First-principles data

1. non-crystalline Al2O3 with 7.2 surface OH groups per square nanometer, full inhibitor layer of 2,2,6,6-tetramethyl-3,5-heptanedione (enol) (bound by Hthd + OH* → C11H19O2* + H2O), 1.11 nm² surface unit cell, packing density 1.8 molecules/nm²: r2SCAN+rVV10 (remark: one patch of a glass that a learned potential made; the slab has a lower form) average O-Al bond length to the surface 1.88 angstrom, average Bader charge on each molecule's largest adsorbed fragment -0.87 e, change in the surface-normal dipole moment per cell compared with the uninhibited surface, positive if its positive end is on the vacuum side 0.65 e Å